Computed values

bare Ru(0001) slab, I atom (bonded to Ti, and to Ru of the surface; one of 2 alike) of intact adsorbed TiI4, coverage 0.99 per nm² | RPBE ΔSCF on r2SCAN+rVV10 geometries (remark: not checked against measurements; partly dissociated, with a bond stretched by over 18%; at best metastable, as a reacted form is lower) | core-level I 3d5/2 binding-energy shift (relative to I bonded to Ti in gaseous titanium tetraiodide, after adding the adsorbate-free surface's work function) -1.53 eV
bare, unpassivated NiSi(010) (space group No. 62, Pnma setting, b shortest), I atom (bonded to Hf, and to Ni of the surface; one of 2 alike) of intact adsorbed HfI4, coverage 0.89 per nm² | r2SCAN ΔSCF on r2SCAN+rVV10 geometries (remark: not checked against measurements; the thin slab distorts; the surface is metastable, as it has a lower form; partly dissociated, with a bond stretched by over 18%; at best metastable, as a reacted form is lower) | BE(I 3d5/2) + Φ(adsorbate-free surface) − BE(I 3d5/2, I bonded to Hf in HfI4 gas) -2.29 eV | I 3d5/2 BE shift, initial-state part (adsorbate-free surface WF added, reference: I bonded to Hf in gas-phase HfI4) -0.06 eV | I 3d5/2 BE shift due to final-state effects, referenced to I bound to Hf in HfI4 vapor (WF of the adsorbate-free surface added to the BE) -2.23 eV